{"compound": "interstitial Ge in Si-rich a-SiN:H (13 at.% H)", "system": "charge +2, Fermi level at mid-gap, mean over cells' lowest sites", "method": "HSE06 on r2SCAN geometries", "remark": "not checked against measurements; the glass is a bond-switching model", "solution energy (against a free Ge atom) [eV]": -0.33}
{"compound": "self-trapped holes (a peroxide at charge +2) in amorphous Ga-Zn oxide (Ga:Zn = 5:1)", "method": "HISS", "remark": "a learned potential made the glass; not checked against measurements, and a related check on crystals missed", "standard deviation over sites at the top of the valence band of the transition level (+2/0) [eV]": 0.14, "standard deviation over sites at the top of the valence band of the transition level above valence band (+2/0) [eV]": 0.18}
{"compound": "the reaction HCOOH* → HCOO* + H* on Mo(110) precovered with 10.7 CO per nm²", "system": "1.12 nm² cell", "method": "RPBE//rev-vdW-DF2", "reverse activation barrier from the separately adsorbed products [eV]": 1.55, "energy of the transition state less that on the clean surface, both relative to the gas [eV]": 1.75}
{"compound": "five-coordinate site of GaF3(01-12)", "system": "ligand transfer F* + SiHCl(CH3)2 → Cl* + SiHF(CH3)2, which hands Cl to a top Ga atom (originally bonded to 5 F), 2.01 nm² cell", "method": "HSE06-D3(BJ)//r2SCAN+rVV10", "remark": "not checked against measurements", "energy of the most strongly bound state found (relative to the separated reactants) [eV]": -1.92}
{"compound": "atomic Cl adsorbed on Co/Si-terminated CoSi(100) precovered with 1.9 (Cp) per nm²", "system": "1.56 nm² cell", "method": "rev-vdW-DF2", "shortest bond from adsorbate Cl to surface Co [Å]": 2.22}
{"compound": "monoclinic Ga2O3", "system": "carbon–germanium defect pair (C_O–Ge_Ga), charge 0, at a 3-fold site of O and a 4-fold site of Ga, C1 symmetry", "method": "DFT (r2SCAN)", "bond length C-Ge (at the defect) [Å]": 1.830, "net spin moment [μB]": 1}
{"compound": "aminated monoclinic HfO2(001), with 3.8 bridging NH2 and 3.8 bridging OH per nm²", "system": "recoil ejection of H from the surface, kick along the outward normal to the H atom, which has 1 H-N bond to the surface and is outermost, 1.06 nm² cell at 0 K, one trajectory after a recoil of 5.673 eV", "method": "r2SCAN molecular dynamics", "kinetic energy of the H along the normal (at 1.75 fs) [eV]": 3.67, "kinetic energy of the H along the normal (at 4.16 fs) [eV]": 1.44, "kinetic energy of the H along the normal (at 7.81 fs) [eV]": 0.58, "kinetic energy of the H along the normal (at 13.73 fs) [eV]": 0.29, "kinetic energy of the H along the normal (at 20.73 fs) [eV]": 0.24, "kinetic energy of the H along the normal (at 28.01 fs) [eV]": 0.23}
{"compound": "a-Si2N2O slab carrying 1.7 NH2, 3.4 OH and 3.4 NH per nm² of surface", "system": "etch step (*NH)(*O)SiF2 + HF(g) + NH3(g) → (*NH)SiF3 + *OH + NH3(g) (HF breaking the Si-O back bond, with NH3 as the proton's relay; once the site has reacted with 1 HF), at the Si that starts bonded to F at 1.58, F at 1.60, O at 1.62 and N at 1.68 Å, whose 1.62 Å bond breaks, 1.18 nm² cell", "method": "r2SCAN+rVV10", "remark": "one patch of a glass that a learned potential made; one site of one small amorphous model; the surface is metastable, as it has a lower form", "zero-point correction to the transition-state energy (relative to the separated reactants) [eV]": 0.24}
{"compound": "the gas-phase protolysis MoO2BrF + HF → MoO2F2 + HBr", "method": "ωB97M-V//ωB97X-D3(BJ)", "Eckart tunneling factor at the highest transition state (100 °C)": 1.3, "Eckart tunneling factor at the highest transition state (200 °C)": 1.2, "Eckart tunneling factor at the highest transition state (300 °C)": 1.1, "Eckart tunneling factor at the highest transition state (400 °C)": 1.1}
{"compound": "c-Si", "system": "nitrogen–sulfur defect pair (N_Si–S_Si), net spin 0 μB at charge +1 and 1 μB at charge 0", "method": "DD-r2SCAN", "remark": "depends on the cell's size", "mass-weighted displacement ΔQ between the charge states (+1/0) [amu^½ Å]": 0.49, "largest displacement of an atom between the charge states (+1/0) [Å]": 0.03}
{"compound": "the gas-phase dissociation TaF4(NH2) → TaF4 + NH2", "method": "CCSD(T)//ωB97X-D3(BJ)", "remark": "not checked against measurements", "bond dissociation energy at 0 K [eV]": 4.23}
{"compound": "freestanding (001)-oriented ZrO2 thin film 6 cation layers thick, cut from the ferroelectric orthorhombic Pca2_1 phase", "system": "polar axis c, 1×2 cell, with 2 × (OH⁻ added on the positive face and H⁺ added on the negative face), doped with 1 Be for Zr and 1 O vacancy per 53 Å² cell, dopants in the outermost cation layer at the polarization's positive face", "method": "one-shot HSE06 on r2SCAN+rVV10 orbitals and geometries", "remark": "not checked against measurements; includes a lasting rearrangement of the host", "solution energy (taking up wurtzite BeO and giving off monoclinic ZrO2) [eV per Be]": 0.840}
{"compound": "third intermediate in the aqueous cleavage of the Si-N bond of SiF3-NHSi(NH2)3 (a cluster model of silicon nitride) by F⁻", "system": "3 further explicit waters, etchant at 1 mol/L, associative path; at this point: adduct", "method": "B3LYP-D4/C-PCM", "Si-N distance (bond to the leaving group) [Å]": 1.822, "Si-O distance (new bond) [Å]": 1.791, "angle between the new bond and the bond to the leaving group [degrees]": 91}
{"compound": "fluorine solute at the Σ11[1-10](113) symmetrical tilt grain boundary in face-centered cubic aluminum", "system": "one solute atom per 0.93 nm²", "method": "RPBE", "remark": "only its sign in r2SCAN was checked against measurements", "Rice-Wang change in the work of separation per solute atom (negative if embrittling) (solute left where the cleavage finds it) [eV]": -1.06}
{"compound": "formation of CH2CH2OH* and H* from CH3CH2OH* on the Rh(111) slab with EtCp preadsorbed at a surface density of 1.9 nm⁻²", "system": "1.57 nm² cell", "method": "rev-vdW-DF2", "C-H distance in the transition state (breaking bond) [Å]": 1.49, "magnitude of the transition state's imaginary frequency (rigid slab) [cm-1]": 915, "net Bader charge on the adsorbate in the transition state [e]": -0.07, "zero-point correction to the forward barrier [eV]": -0.15}
{"compound": "diffusion of the pair of substitutional Al and a vacancy on Si sites along the (131) twin boundary in C54 TiSi2", "system": "with a the shortest axis and c the longest", "method": "RPBE", "remark": "not checked against measurements", "segregation energy from the same defect in bulk TiSi2 (negative if bound) [eV]": -1.35}
{"compound": "amorphous In-Ga-Zn oxide (In:Ga:Zn = 1:3:6)", "system": "Ga atom (with a share of the trapped electrons; neighbours O at 1.89, 1.93 and 1.94 Å; nearest metal Zn at 2.36 Å; 2.61 Å from the defect) at interstitial H (charge -1; as a hydroxyl; nearest metals Zn at 2.4 Å, Ga at 2.4 Å, Ga at 2.6 Å, Ga at 2.8 Å and Zn at 3.1 Å)", "method": "DFT (r2SCAN)", "remark": "not checked against measurements; a learned potential made the glass; metals trap two of the electrons, and in HSE06 such forms are almost never as stable as charge +1; without the cell's charged background, about 0.2 eV higher per unit of positive charge; with the core hole its sign may differ", "initial-state Ga 1s binding-energy shift (relative to its element's mean in the defect-free film) [eV]": -0.11, "initial-state Ga 1s binding-energy shift (relative to the same atom without the defect) [eV]": -0.62}
{"compound": "tetragonal PbTiO3", "system": "nitrogen in an interstitial position", "method": "DD-RSH-CAM", "remark": "this charge state isn't settled", "distance from the N atom to its nearest neighbour, O (charge +5) [Å]": 1.21}
{"compound": "HfSiO4-covered Si(001)", "system": "Si atom (bonded to 3 O at 1.62 to 1.65 Å and 1 Si at 2.39 Å; 1.2 Å from the defect's centre; 6.1 Å into the amorphous HfSiO4 from the interface) at an O vacancy (charge 0; 5.7 Å into the amorphous HfSiO4 from the interface) in a stack", "method": "PBEsol ΔSCF on HSE06 geometries", "remark": "atoms' shifts narrowly missed their lab check; one small model of the interface; the frozen core made Si's shifts 12% too large in test molecules; includes this model's interface dipole", "core-level Si 2p binding-energy shift (relative to the mean line inside the Si without the defect) [eV]": 2.31, "initial-state part of the Si 2p shift (relative to the mean line inside the Si without the defect) [eV]": 0.75, "final-state (screening) part of the Si 2p shift (relative to the mean line inside the Si without the defect) [eV]": 1.56}
{"compound": "β-Si3N4(0001) with 6.0 F and 6.0 NH per nm²", "system": "intact adsorbed TaCl5, coverage 0.67 per nm²", "method": "r2SCAN on r2SCAN+rVV10 geometries", "shift of the vacuum level by the adsorbate (relative to the adsorbate-free surface) [eV]": 0.11}
{"compound": "SiH3N(CH3)2(ads) on NbSi2(10-12) (Si-term., 3.9 N(CH3)2/nm² preadsorbed)", "system": "1.53 nm² cell", "method": "rev-vdW-DF2", "remark": "an adsorbed state may be short-lived", "net Bader charge on the adsorbate [e]": 0.00, "work function change on adsorption [eV]": -0.02, "highest harmonic wavenumber of the adsorbate [cm-1]": 3001}
{"compound": "protolytic equilibrium [Ba(C3H2O4)(H2O)6] ⇌ [Ba(C3H2O4)(OH)(H2O)5]⁻ + H⁺ in aqueous medium", "system": "ligand, in any protonation state: malonate", "method": "ωB97M-V/SMD//B3LYP-D4 with 12 explicit outer waters", "remark": "this method missed its lab check; the method's mean absolute error on like measurements is 1.6 log units; a species may have a lower form", "pKa at 25 °C": 13.3, "standard Gibbs energy of reaction at 25 °C [kJ/mol]": 76.0}
{"compound": "hafnon (HfSiO4)", "system": "tin-on-hafnium substitution, charge +1, spin 1/2, about C1 symmetry, nucleus: O with 1 Si at 1.61 Å, 1 Sn at 2.22 Å and 1 Hf at 2.26 Å, 2.52 Å from the atom with the most spin", "method": "hybrid DFT (HSE06)", "isotropic ¹⁷O hyperfine coupling a [MHz]": -3.12, "axial ¹⁷O hyperfine coupling b (A∥ = a + 2b) [MHz]": -8.39, "quadrupole coupling eQVzz/h of ¹⁷O [MHz]": 4.71, "field-gradient asymmetry η": 0.06, "net spin on the atom (in its Voronoi cell) [electrons]": 0.047, "net s spin on the atom (in its PAW sphere) [electrons]": 0.001}
{"compound": "clean amorphous InGaZnO4 surface", "system": "etch step *In + *OH + HBr(g) → *In-Br + H2O(g) (HBr turning OH into H2O, with its Br going to In; once the site has reacted with 1 HBr), 1.16 nm² cell", "method": "HSE06-D3(BJ)//r2SCAN+rVV10", "remark": "not checked against measurements; a higher saddle may lie on the way; one patch of a glass that a learned potential made; other bonds change too; the path doesn't form the gaseous product; the reference surface relaxed to a lower form", "overall barrier (largest rise from any state to a later one, desorption included) [eV]": 1.24}